DFT results

α-cristobalite SiO2(101) with 4.9 single silanols per nm², reaction B-O-H* + ZrCl4 → B-O-ZrCl3* + HCl (next cycle's ligand exchange; following O-H* + BCl3 → O-BCl2* + HCl and then O-BCl2* + H2O → O-BCl(OH)* + HCl and then O-BCl(OH)* + H2O → O-B(OH)2* + HCl; the grafted B is bonded to one O of the surface), 1.63 nm² cell by r²SCAN+rVV10 (remark: this method missed its lab check on barriers) → activation energy from the adsorbed state 0.75 eV, transition state energy ETS referenced to the non-interacting reactants -0.39 eV, reverse energy barrier from the product state before desorption 0.27 eV, overall energy barrier including desorption (largest rise from any state to a subsequent one) 1.09 eV